Simulation summary

At the r²SCAN+rVV10 level, Ba2ScZrSe6 (Fm-3m) shows a number of electrons in occupied 5p states per Ba atom of 6.0, an occupied Ba 5p band center relative to the Fermi level of -13.20 eV, a number of electrons in occupied 3d states per Sc atom of 1.8, a number of electrons in occupied 4d states per Zr atom of 2.8, a number of electrons in occupied 4p states per Se atom of 4.9 and an occupied Se 4p band center relative to the Fermi level of -2.08 eV.
At the r²SCAN+U level, SrCr(AsO4)2 (C2/m, no. 12) shows a number of electrons in occupied 2p states per O atom of 5.0 and a band center ε_2p − E_VBM of occupied O states of -2.66 eV.
According to r²SCAN+rVV10, In2AlSe4 (I-42m, no. 121) has a number of electrons in occupied 5s states per In atom of 1.2, an occupied In 5s band center relative to the Fermi level of -6.13 eV, a number of electrons in occupied 5p states per In atom of 1.5, a number of electrons in occupied 3p states per Al atom of 1.7, a number of electrons in occupied 4p states per Se atom of 4.5 and an occupied Se 4p band center relative to the Fermi level of -4.10 eV.
According to r²SCAN+U, Cs2NpF8 (I4/mmm, no. 139) has a number of electrons in occupied 5p states per Cs atom of 6.0, a band center ε_5p − E_VBM of occupied Cs states of -4.87 eV, a number of electrons in occupied 6d states per Np atom of 1.3, a band center ε_6d − E_VBM of occupied Np states of -3.63 eV, a number of electrons in occupied 5f states per Np atom of 3.2 and a band center ε_5f − E_VBM of occupied Np states of -2.10 eV.
At the r2SCAN meta-GGA level, MgWRh2 (P4/mmm, no. 123) shows a number of electrons in occupied 5d states per W atom of 4.8, an occupied W 5d band center relative to the Fermi level of -3.02 eV, a number of electrons in occupied 4d states per Rh atom of 8.4 and an occupied Rh 4d band center relative to the Fermi level of -2.81 eV.
According to r²SCAN+U, RbFe(SO4)2 (C2/m, no. 12) has a number of electrons in occupied 4p states per Rb atom of 6.0, a band center ε_4p − E_VBM of occupied Rb states of -7.88 eV, a number of electrons in occupied 3d states per Fe atom of 5.6, a band center ε_3d − E_VBM of occupied Fe states of -5.89 eV, a number of electrons in occupied 3p states per S atom of 1.2 and a band center ε_3p − E_VBM of occupied S states of -6.09 eV.
At the r2SCAN meta-GGA level, La3SbO7 (P-1) shows a number of electrons in occupied 5d states per La atom of 1.1, a band center ε_5d − E_VBM of occupied La states of -1.91 eV, a number of electrons in occupied 4f states per La atom of 0.2, a band center ε_4f − E_VBM of occupied La states of -0.97 eV, a number of electrons in occupied 5s states per Sb atom of 0.7 and a band center ε_5s − E_VBM of occupied Sb states of -7.35 eV.
At the r2SCAN meta-GGA level, GdYF6 (P-6, no. 174) shows a number of electrons in occupied 2p states per F atom of 5.6 and a band center ε_2p − E_VBM of occupied F states of -1.52 eV.
At the r²SCAN+rVV10 level, Au4SnBi2Sb (I4/mmm, no. 139) shows a number of electrons in occupied 5p states per Sb atom of 3.4 and an occupied Sb 5p band center relative to the Fermi level of -3.35 eV.
At the r2SCAN meta-GGA level, RhSn2 (Cmce, no. 64) shows a number of electrons in occupied 4d states per Rh atom of 8.5, an occupied Rh 4d band center relative to the Fermi level of -2.57 eV, a number of electrons in occupied 5s states per Sn atom of 1.4, an occupied Sn 5s band center relative to the Fermi level of -7.51 eV, a number of electrons in occupied 5p states per Sn atom of 2.5 and an occupied Sn 5p band center relative to the Fermi level of -3.54 eV.
According to r2SCAN meta-GGA, LiCeSn2 (Cmcm, no. 63) has a number of electrons in occupied 5p states per Sn atom of 2.9 and an occupied Sn 5p band center relative to the Fermi level of -2.51 eV.
At the r2SCAN meta-GGA level, AcWN3 (R3c, no. 161) shows a number of electrons in occupied 6d states per Ac atom of 1.1, a band center ε_6d − E_VBM of occupied Ac states of -3.28 eV, a number of electrons in occupied 5f states per Ac atom of 0.4, a band center ε_5f − E_VBM of occupied Ac states of -2.59 eV, a number of electrons in occupied 5d states per W atom of 3.4 and a band center ε_5d − E_VBM of occupied W states of -4.33 eV.
At the r2SCAN meta-GGA level, Pr2Pd3Ge5 (Ibam) shows a number of electrons in occupied 5d states per Pr atom of 2.2, an occupied Pr 5d band center relative to the Fermi level of -2.75 eV, a number of electrons in occupied 4d states per Pd atom of 9.2, an occupied Pd 4d band center relative to the Fermi level of -3.99 eV, a number of electrons in occupied 4s states per Ge atom of 1.4 and an occupied Ge 4s band center relative to the Fermi level of -8.99 eV.
According to r²SCAN+rVV10, Ba6In2OF (Fm-3m, no. 225) has a number of electrons in occupied 2p states per O atom of 5.3, an occupied O 2p band center relative to the Fermi level of -4.26 eV, a number of electrons in occupied 2p states per F atom of 5.7 and an occupied F 2p band center relative to the Fermi level of -7.68 eV.
According to r2SCAN meta-GGA, Ag2In8Ga (C2/m, no. 12) has a number of electrons in occupied 4d states per Ag atom of 9.8, an occupied Ag 4d band center relative to the Fermi level of -5.27 eV, a number of electrons in occupied 5s states per In atom of 1.3, an occupied In 5s band center relative to the Fermi level of -4.94 eV, a number of electrons in occupied 5p states per In atom of 1.8 and an occupied In 5p band center relative to the Fermi level of -3.32 eV.
According to r2SCAN meta-GGA, Sc2Co5CuB2 (P4/mbm) has a number of electrons in occupied 2p states per B atom of 2.8 and an occupied B 2p band center relative to the Fermi level of -3.86 eV.